Calculated properties

| crystal | space group | method | result |
|---|---|---|---|
| triclinic C$_{16}$H$_{26}$O$_2$S$_2$ | P-1, #2 | r2SCAN+rVV10 shifted to the HSE06 gap | refractive index at 589 nm (at 34° from c) 1.63; refractive index at 589 nm (at 14° from a) 1.75; refractive index at 589 nm (at 38° from b) 1.86 |
| monoclinic TiLiRbSe$_3$ | C2/c, #15 | r2SCAN+rVV10 | hole mass (at 14° from the normal to the ab plane) 0.33 m_e; hole mass (at 14° from a) 0.51 m_e; hole mass (along b) 2.2 m_e |
| SrSn2 | R-3m | r²SCAN | electrons per atom (filled shells, Sn 5s) 1.5; band centre from the Fermi level (filled shells, Sn 5s) -7.59 eV; electrons per atom (filled shells, Sn 5p) 3.1; band centre from the Fermi level (filled shells, Sn 5p) -2.59 eV |
| monoclinic LiFrF$_2$ | C2/c, #15 | r²SCAN | electron mass (along b) 0.41 m_e; electron mass (at 11° from [101]) 0.42 m_e; electron mass (at 6° from [10−1]) 0.43 m_e |
| tetragonal Ga$_2$PtPdCa | I-4m2, #119 | r²SCAN | formation energy -0.83 eV per atom |
| hexagonal TaSi$_2$ | - | r²SCAN | electrons per atom (filled shells, Ta 5d) 4.4; band centre from the Fermi level (filled shells, Ta 5d) -3.18 eV; electrons per atom (filled shells, Si 3p) 2.7; band centre from the Fermi level (filled shells, Si 3p) -4.63 eV |
| SrB2Se4 | P21/c | r²SCAN | shear modulus 21.7 GPa; Young's modulus 55.5 GPa; Poisson ratio 0.28; density 4.51 g/cm³; hydrostatic bulk modulus 39.7 GPa; universal anisotropy index 0.96 |
| monoclinic Sr$_2$NiP$_2$O$_8$ | P2$_1$/c, #14 | r2SCAN+U | magnetic moment 0.05 μB per atom |
| tetragonal Zn$_2$Rh$_2$Ba | I4/mmm, #139 | r²SCAN | unscreened plasma energy of free electrons 3.57 eV; least unscreened plasma energy over polarisations 3.04 eV; lowest plasmon 10.33 eV; sunlight absorbed by an opaque piece 47 %; daylight through a 10 nm film 29 %; width of hyperbolic range 0.00 eV |
| Li₂CuTaSe₄ | P4̄2m | r2SCAN+rVV10 | distance to the next valence band 0.00 eV |
| WFe4Ni | F-43m | HSE06 | theoretical band gap 0.00 eV |
| orthorhombic OsBr$_4$ | Pbca, #61 | r2SCAN+rVV10 shifted to the HSE06 gap | refractive index at 589 nm (along a) 1.76; refractive index at 589 nm (along b) 2.81; refractive index at 589 nm (along c) 2.78 |